monoclinic hafnium oxide, Pd atom occupying a Hf lattice site, charge 0, atom: O with 1 Pd at 1.96 Å and 2 Hf at 2.07 to 2.10 Å, 2.0 Å from the defect; HSE06 ΔSCF on r2SCAN geometries (remark: such values missed their lab check); O 1s binding energy shift with respect to the corresponding site in the pristine bulk 0.53 eV; O 1s binding energy minus its site-averaged value in the defect-free lattice 0.27 eV
clean molybdenum (110) surface, inhibitor layer of methoxytrimethylsilane (bound by SiMe3(OMe) → SiC4H11O* + ½ H2), 1.54 nm² cell; r2SCAN+rVV10 (remark: this method missed its lab check on layers' densities and losses); maximum coverage before sites run out or added molecules gain over 0.9 eV less than the first 2.6 molecules per nm²
organosilicate glass (SiCOH) with two methyl groups to three Si (modelled as Si27C18O45H54), one Kr atom, at one cell's bottleneck, centred 1.54 Å from the nearest atom of the undisturbed glass, closest contact Kr to H 2.74 Å; r2SCAN on r2SCAN+rVV10 geometries (remark: not checked against measurements; the glass is a bond-switching model); ETS − E_gas for permeation (TS: highest point of the easiest path through the glass, gas: free-gas reference state) 0.96 eV; migration barrier from the lowest-energy site to the highest saddle point on the most favorable path through the glass 0.88 eV
amorphous InGaZnO4, O atom (neighbours Ga at 1.81 Å (which has 4 O), Ga at 1.85 Å (4 O), Zn at 2.08 Å (4 O)), defect-free, quenched sample 5, 1 eV broadening, energy scale calibrated to ZnO's measured peak; r2SCAN with half a core hole (remark: such values missed their lab check; a learned potential made the glass); O K-edge absorption onset at a cross section of 0.25 Mb 532.77 eV; center of mass of the O K-edge XAS spectrum between 528 and 548 eV 538.89 eV; oxygen K-shell absorption peak energy Ep (only peak) 537.4 eV